Simulation summary

PBEsol on HSE06 geometries gives a Ga-on-Al substitution adjacent to a Ti-on-Al substitution in wurtzite aluminum nitride (No. 186) (charge 0, spin 1/2, about C1 symmetry, nucleus: Al with 4 N at 1.87 to 1.90 Å, 3.15 Å from the atom with the most spin) (remark: the isotropic part lacks core polarization) an isotropic ²⁷Al hyperfine coupling a of 16.0 MHz and an axial ²⁷Al hyperfine coupling b (A∥ = a + 2b) of 1.25 MHz.
DD-PBE0 on HSE06 geometries predicts that a Si-on-Al substitution adjacent to a Si-on-Al substitution in alpha-aluminum oxide (No. 167) (charge +1, spin 1/2, about C1 symmetry, nucleus: Al with 6 O at 1.84 to 1.98 Å, 3.36 Å from the atom with the most spin) (remark: this charge is never the stable one; the isotropic part lacks core polarization) has an isotropic ²⁷Al hyperfine coupling a of 15.4 MHz and an axial ²⁷Al hyperfine coupling b (A∥ = a + 2b) of 1.12 MHz.